MACE-MPA-0 (machine-learned potential) gives TiAg in Pm-3m a G_Hill of 27.07 GPa, a Young's modulus (Voigt–Reuss–Hill average) of 74.59 GPa, an elastic tensor component C11 of 108.8 GPa, an elastic tensor component C12 of 98.21 GPa, an elastic tensor component C44 of 66.95 GPa and a Poisson's ratio (Hill) of 0.378.
DFT-PBEsol predicts that rock-salt aluminum nitride has a G_Hill of 233.1 GPa, a Young's modulus (Voigt–Reuss–Hill average) of 540.5 GPa, a relative energy vs. the wurtzite polymorph of 92.80 meV atom⁻¹, a Poisson's ratio (Hill) of 0.159 and a polycrystalline longitudinal elastic wave velocity v_l of 11.82 km/s. When AlN (P63mc) is measured, the shear modulus is 130.8 GPa and the Poisson's ratio is 0.24 (ceramic). When AlN (hexagonal, P63mc) is measured, the Young's modulus is 308 GPa (ceramic). When AlN (wurtzite, P63mc) is measured, the longitudinal speed of sound is 11354 m/s.